DFT results

Task: estimate the DFT (r2SCAN) result for Nb2PtZr2 in I4/mmm.
Answer: Fermi-level density of states 0.89 per eV per atom

Q: What does r2SCAN+rVV10 give for CsPuAu2Sb2 in P-3m1?
A: The Fermi-level density of states is 0.073 per eV per atom.

Q: What does DFT (r2SCAN) give for BMg2Pd2Pt4 in I4/mmm?
A: The Fermi-level density of states is 0.38 per eV per atom.

Task: estimate the DFT (r2SCAN) result for AgF6Se in Fm-3m.
Answer: Fermi-level density of states 0.16 per eV per atom

Q: What does DFT (r2SCAN) give for Hf5Si3 in P6_3/mcm?
A: The Fermi-level density of states is 0.36 per eV per atom.

Q: What does DFT (r2SCAN) give for CoMn3 in P4/mmm?
A: The Fermi-level density of states is 0.67 per eV per atom.

Q: What does DFT (r2SCAN) give for IrPt2Sc in P4/mmm?
A: The Fermi-level density of states is 0.65 per eV per atom.

Task: estimate the DFT (r2SCAN) result for CaGa9Sc2 in P4/mmm.
Answer: Fermi-level density of states 0.43 per eV per atom

Task: estimate the r2SCAN+rVV10 result for Cs3P2 in C2/c.
Answer: Fermi-level density of states 0.41 per eV per atom

Task: estimate the DFT (r2SCAN) result for AgO6PdPt2 in Cmmm.
Answer: Fermi-level density of states 0.25 per eV per atom

Task: estimate the DFT (r2SCAN) result for GaPd2Sr2 in Fdd2.
Answer: Fermi-level density of states 0.52 per eV per atom

Q: What does DFT (r2SCAN) give for Eu3O7Sc2 in Cmc2_1?
A: The Fermi-level density of states is 0.98 per eV per atom.

Task: estimate the DFT (r2SCAN) result for Cd2GaMg6 in P-62m.
Answer: Fermi-level density of states 0.35 per eV per atom

Q: What does DFT (r2SCAN) give for ordered Sc2AgGa0.5Al0.5 in R-3m?
A: The Fermi-level density of states is 0.57 per eV per atom.

Q: What does DFT (r2SCAN) give for CaMg5In6 in Immm?
A: The Fermi-level density of states is 0.39 per eV per atom.

Q: What does DFT (r2SCAN) give for BRh3 in Imm2?
A: The Fermi-level density of states is 1.08 per eV per atom.